Computed values

According to r²SCAN, Na6O24ScSi6Ta3 [P1, No. 1] has a theoretical density of 4.14 g/cm^3, an E_compound − E_competing phases of 31 meV atom⁻¹ and a cohesive energy of 6.18 eV atom⁻¹. At the r2SCAN+rVV10 level, FeSi2Ti2 [C2/m, No. 12] shows a theoretical density of 4.98 g/cm^3, an E_compound − E_competing phases of 61 meV atom⁻¹, a cohesive energy of 5.54 eV atom⁻¹ and a Fermi-level density of states of 0.42 per eV per atom.